When the gas-phase reaction InH2(OMe) → InH(OMe) + H is calculated with PBE0-D3(BJ), the reactant In-H distance to the leaving group is 1.714 Å, the total Wiberg-Mayer bond index to the leaving ligand is 0.91, the relaxed force constant of the cleaved bond, before cleavage is 194 N/m, the q_Bader(leaving ligand) in the reactant is -0.34 e and the ΔE_elec for dissociation into unrelaxed fragments is 295 kJ mol⁻¹.
We ran HSE06 hybrid DFT on a carbon dopant on an oxygen site in baddeleyite-type HfO2 (at the O site with 3 Hf neighbors (average distance 2.08 Å), spin moment 1 μB in the +3 charge state and 0 μB in the +2 charge state) (remark: it has rearranged away from the named sites; one charge is never the lowest (negative U); the spin is unsure; the host also self-traps holes; such barriers missed their lab check, and real ones can be far lower) and found that its classical hole capture barrier at charge +2 from the configuration coordinate diagram is 0.68 eV and its activation barrier for capture of a hole at charge +2, Marcus model is 0.74 eV.
When the Mg primary knock-on atom (PKA) in magnesium oxide MgO [Fm-3m, No. 225] (PKA coordinated by 6 O, 184-atom supercell, 0 K, recoil direction [0.39 -0.47 -1], 32° from the direction to a bonded neighbor, impact parameter 1.1 Å with the O atom 1.8 Å ahead) is calculated with r²SCAN molecular dynamics (remark: this method missed its lab check in oxides; from the kinematics of one head-on collision with a free atom), the E_min of Xe ions to transfer E_d (any surviving defect) is 112 eV and the E_min of electrons to transfer E_d (any surviving defect) is 453 keV.
When the removal of OAc from gaseous In(OAc)3 to leave In(OAc)2 is calculated with B2GP-PLYP-D3(BJ)//ωB97X-D3(BJ) (remark: not checked against measurements), the bond strength (BDE, 0 K) is 4.13 eV.
When the oxygen-silicon pair (O_i–Si_Ga) in monoclinic Ga2O3 (charge +1, on the Ga site with 4 O at 1.84 to 1.87 Å and the O site with 3 Ga at 1.84 to 1.94 Å, atom: Si with 4 O at 1.63 to 1.65 Å, part of the defect) is calculated with r²SCAN ΔSCF (remark: such values missed their lab check; the frozen core may make Si's shifts 10 to 20% too large), the Si 2p binding energy minus that of silicon substituting for gallium in charge state +1 is 0.13 eV, the initial-state term of ΔE_B(Si 2p) (reference: Si on the Ga site, defect charge +1) is 0.11 eV and the final-state contribution to the Si 2p core-level shift relative to Si on the Ga site in charge state +1 is 0.02 eV.
We ran r²SCAN+rVV10 on rescaled r²SCAN geometries on He trapped at a vacancy of Si in NiSi [Pnma] (He next to 6 Ni and 4 Si) (remark: not checked against measurements) and found that its vacancy trapping energy of interstitial helium neglecting zero-point energy (positive when trapping is favorable) is 2.52 eV and its E_b(He–vacancy) for interstitial He (positive = bound, incl. r²SCAN ZPE) is 2.58 eV.
When a Zn atom (bonded to 4 O; 3.36 Å from the defect) at an O vacancy holding one H (charge -1; as H on metal; the missing O was bonded to 2 In and 1 Ga; nearest metals Ga at 1.9 Å, In at 2.0 Å, In at 2.2 Å, Zn at 3.3 Å and Zn at 3.4 Å) in low-density a-InGaZnO4 (ρ = 4.75 g/cm³) is calculated with LAK on r²SCAN geometries (remark: such values missed their lab check; a learned potential made the glass; the structure isn't a minimum in HSE06; metals trap two of the electrons, and in HSE06 such forms are almost never as stable as charge +1), the ⁶⁷Zn quadrupole coupling C_Q (eQV_zz/h) is 20.9 MHz.
We ran r2SCAN meta-GGA on the bound vacancy–carbon pair in Cu [Fm-3m, No. 225] (remark: not checked against measurements) and found that its log10 of the vacancy concentration per host atom required to trap 50% of the C at 100 °C is -3.4, its log10 of the vacancy concentration per host atom required to trap 50% of the C at 400 °C is -2.4 and its log10 of the vacancy concentration per host atom required to trap 50% of the C at 800 °C is -1.9.
We ran HSE06-D3(BJ) on r²SCAN+rVV10 geometries on a 4-layer stack of InSe in AbbA BaaB AbbA BaaB stacking (sites lettered from the bottom, anions in capitals) (remark: not checked against measurements) and found that its electrostatic potential difference (vacuum above minus vacuum below) is 0.0 mV and its 2D sheet polarization normal to the plane (positive toward the top) is 0.000 pC/m.
We ran r²SCAN+rVV10 on a surface Ru atom (bonded to H and 9 Ru, and to Si of the adsorbate; 1.2 Å below the adsorbate-free surface's top heavy atom) beside reacted SiH3(NMe2) (split into C2H7NSi (on Ru) and 2 × H (on Ru)) on Ru(0001), with a quarter layer of O in hcp hollows (2×2) (coverage 0.99 per nm²) (remark: other products may be lower) and found that its r(Ru-H) is 1.70 Å, its shortest Ru–Ru bond length is 2.61 Å, its Ru-Ru bond length (max) is 2.78 Å and its ruthenium–silicon bond distance to the adsorbate is 2.33 Å.
When the formation of Al(N(CH3)2)Cl* and N(CH3)2* from Al(N(CH3)2)2Cl* on the RuAl(100) slab terminated by Al atoms is calculated with optB88-vdW//rev-vdW-DF2 (remark: this method puts whole depositions too far uphill), the reaction energy E_rxn, non-interacting separate adsorbates is 0.90 eV.
We ran ωB97M-V/SMD//B3LYP-D4 on the first intermediate in the aqueous cleavage of the Si-F bond of Si(OSiH3)3-F (a cluster model of fluorinated SiO2) by water (3 further explicit waters, in pure water, associative path; at this point: adduct) and found that its Wiberg bond index (WBI) for the Si-F bond to the departing group is 0.48, its charge of the central Si in Knizia's intrinsic atomic orbital scheme is 1.91 e and its IAO charge q(F) of the leaving atom is -0.61 e.